r2SCAN predicts that intermetallic CaMg4Rh [Pmma] has an EFG V_zz (Ca) of 1.83 ×10²¹ V/m², a η of the EFG at Ca of 0.58, an absolute value of eQV_zz/h at the calcium nucleus of 1.80 MHz, a highest-frequency Ca NQR line of 0.373 MHz, an EFG V_zz (Rh) of -2.88 ×10²¹ V/m² and a η of the EFG at Rh of 0.13. r2SCAN predicts that zirconium iridium silicide (ZrIrSi2) [Cmcm] has an EFG V_zz (Zr) of 4.81 ×10²¹ V/m², a η of the EFG at Zr of 0.47, an absolute value of eQV_zz/h at the zirconium nucleus of 20.5 MHz and a highest-frequency Zr NQR line of 5.90 MHz. r2SCAN gives Pd8AgAs2 [C2/m] an EFG V_zz (Ag) of 0.62 ×10²¹ V/m², a η of the EFG at Ag of 0.08, an EFG V_zz (As) of 5.07 ×10²¹ V/m², a η of the EFG at As of 0.98, an absolute value of eQV_zz/h at the arsenic nucleus of 38.1 MHz and a highest-frequency As NQR line of 21.9 MHz. r2SCAN predicts that Ti4GaSiN2 [P-6m2] has an EFG V_zz (N) of 0.16 ×10²¹ V/m², a η of the EFG at N of 0.00, an absolute value of eQV_zz/h at the nitrogen nucleus of 0.081 MHz and a highest-frequency N NQR line of 0.061 MHz. r2SCAN gives intermetallic Sr3PdIn3Sn2 [P-62m] an EFG V_zz (Sr) of -1.78 ×10²¹ V/m², a η of the EFG at Sr of 0.35, an absolute value of eQV_zz/h at the strontium nucleus of 13.1 MHz, a highest-frequency Sr NQR line of 2.17 MHz, an EFG V_zz (Pd) of -1.16 ×10²¹ V/m² and a η of the EFG at Pd of 0.00. r²SCAN+rVV10 gives francium aluminum arsenide (Fr3Al2As3) [P21/m] an EFG V_zz (Al) of -1.88 ×10²¹ V/m², a η of the EFG at Al of 0.72, an absolute value of eQV_zz/h at the aluminum nucleus of 6.67 MHz and a highest-frequency Al NQR line of 1.85 MHz. r²SCAN+rVV10 predicts that K12O3SI4 [Im-3m] has an EFG V_zz (O) of -2.74 ×10²¹ V/m², a η of the EFG at O of 0.00, an absolute value of eQV_zz/h at the oxygen nucleus of 1.70 MHz, a highest-frequency O NQR line of 0.509 MHz, an EFG V_zz (S) of 0.00 ×10²¹ V/m² and an EFG V_zz (I) of -5.40 ×10²¹ V/m². r²SCAN+U gives nickel gold scandium oxide (NiAu2ScO6) [C2/c] an EFG V_zz (Ni) of -9.56 ×10²¹ V/m², a η of the EFG at Ni of 0.13, an absolute value of eQV_zz/h at the nickel nucleus of 37.4 MHz, a highest-frequency Ni NQR line of 18.8 MHz, an EFG V_zz (Sc) of 6.68 ×10²¹ V/m² and a η of the EFG at Sc of 0.60. r2SCAN gives PbMgTeO6 [P-31c] an EFG V_zz (Pb) of -0.69 ×10²¹ V/m², a η of the EFG at Pb of 0.00, an EFG V_zz (Mg) of 0.66 ×10²¹ V/m², a η of the EFG at Mg of 0.00, an absolute value of eQV_zz/h at the magnesium nucleus of 3.20 MHz and a highest-frequency Mg NQR line of 0.959 MHz. r2SCAN predicts that intermetallic ZrCu4Al [P6/mmm] has an EFG V_zz (Zr) of -7.60 ×10²¹ V/m², a η of the EFG at Zr of 0.00, an absolute value of eQV_zz/h at the zirconium nucleus of 32.3 MHz, a highest-frequency Zr NQR line of 9.70 MHz, an EFG V_zz (Cu) of 4.26 ×10²¹ V/m² and a η of the EFG at Cu of 0.00. r²SCAN+rVV10 predicts that C24H20N2O12 [P-1] has an EFG V_zz (N) of 2.98 ×10²¹ V/m², a η of the EFG at N of 0.21, an absolute value of eQV_zz/h at the nitrogen nucleus of 1.47 MHz and a highest-frequency N NQR line of 1.18 MHz. r2SCAN gives Zr4InGaN2 [P-6m2] an EFG V_zz (In) of -24.4 ×10²¹ V/m², a η of the EFG at In of 0.00, an absolute value of eQV_zz/h at the indium nucleus of 456 MHz, a highest-frequency In NQR line of 76.0 MHz, an EFG V_zz (Ga) of -15.7 ×10²¹ V/m² and a η of the EFG at Ga of 0.00. r²SCAN+U predicts that manganese niobium vanadium oxide (Mn2Nb3VO12) [Pc] has an EFG V_zz (V) of 3.08 ×10²¹ V/m², a η of the EFG at V of 0.54, an absolute value of eQV_zz/h at the vanadium nucleus of 3.87 MHz and a highest-frequency V NQR line of 0.805 MHz. r2SCAN predicts that chromium niobium sulfide (Cr3NbS8) [R-3m] has an EFG V_zz (Cr) of 3.31 ×10²¹ V/m², a η of the EFG at Cr of 0.34, an absolute value of eQV_zz/h at the chromium nucleus of 12.0 MHz, a highest-frequency Cr NQR line of 6.12 MHz, an EFG V_zz (Nb) of 4.54 ×10²¹ V/m² and a η of the EFG at Nb of 0.00. r2SCAN predicts that intermetallic HfZn3 [P63/mmc] has an EFG V_zz (Hf) of 10.7 ×10²¹ V/m², a η of the EFG at Hf of 0.00, an absolute value of eQV_zz/h at the hafnium nucleus of 869 MHz, a highest-frequency Hf NQR line of 186 MHz, an EFG V_zz (Zn) of 4.61 ×10²¹ V/m² and a η of the EFG at Zn of 0.59. r2SCAN gives Ca6Pt2N [P21/c] an EFG V_zz (N) of 1.12 ×10²¹ V/m², a η of the EFG at N of 0.24, an absolute value of eQV_zz/h at the nitrogen nucleus of 0.554 MHz and a highest-frequency N NQR line of 0.449 MHz. r²SCAN+U predicts that RbNp2Br11 [Ibam] has an EFG V_zz (Rb) of 0.89 ×10²¹ V/m², a η of the EFG at Rb of 0.56, an absolute value of eQV_zz/h at the rubidium nucleus of 2.86 MHz and a highest-frequency Rb NQR line of 1.51 MHz. r2SCAN predicts that intermetallic VPt6In [P4/mmm] has an EFG V_zz (V) of -3.31 ×10²¹ V/m², a η of the EFG at V of 0.00, an absolute value of eQV_zz/h at the vanadium nucleus of 4.16 MHz, a highest-frequency V NQR line of 0.891 MHz, an EFG V_zz (In) of 2.47 ×10²¹ V/m² and a η of the EFG at In of 0.00. r2SCAN predicts that ScTiFe2 [P4/mmm] has an EFG V_zz (Sc) of -0.83 ×10²¹ V/m², a η of the EFG at Sc of 0.00, an absolute value of eQV_zz/h at the scandium nucleus of 4.41 MHz, a highest-frequency Sc NQR line of 0.946 MHz, an EFG V_zz (Ti) of 2.94 ×10²¹ V/m² and a η of the EFG at Ti of 0.00. r2SCAN predicts that intermetallic Hf3TaZn2 [P4/mmm] has an EFG V_zz (Ta) of 17.4 ×10²¹ V/m², a η of the EFG at Ta of 0.00, an absolute value of eQV_zz/h at the tantalum nucleus of 1330 MHz, a highest-frequency Ta NQR line of 285 MHz, an EFG V_zz (Zn) of -0.19 ×10²¹ V/m² and a η of the EFG at Zn of 0.00. r²SCAN+rVV10 predicts that Y8AsTe3S3 [R-3m] has an EFG V_zz (As) of -1.38 ×10²¹ V/m², a η of the EFG at As of 0.00, an absolute value of eQV_zz/h at the arsenic nucleus of 10.4 MHz, a highest-frequency As NQR line of 5.18 MHz, an EFG V_zz (Te) of -6.51 ×10²¹ V/m² and a η of the EFG at Te of 0.51. r²SCAN+rVV10 predicts that cesium silver niobium selenide (Cs2AgNbSe4) [Fddd] has an EFG V_zz (Cs) of 1.65 ×10²¹ V/m², a η of the EFG at Cs of 0.38, an absolute value of eQV_zz/h at the cesium nucleus of 0.137 MHz, a highest-frequency Cs NQR line of 0.029 MHz, an EFG V_zz (Ag) of -4.44 ×10²¹ V/m² and a η of the EFG at Ag of 0.21. r2SCAN gives VCoGa [P63/mmc] an EFG V_zz (V) of -3.58 ×10²¹ V/m², a η of the EFG at V of 0.00, an absolute value of eQV_zz/h at the vanadium nucleus of 4.50 MHz, a highest-frequency V NQR line of 0.964 MHz, an EFG V_zz (Co) of 1.82 ×10²¹ V/m² and a η of the EFG at Co of 0.00. r²SCAN+rVV10 predicts that Y2In3PaTe6 [C2/m] has an EFG V_zz (Y) of -0.64 ×10²¹ V/m² and a η of the EFG at Y of 0.17.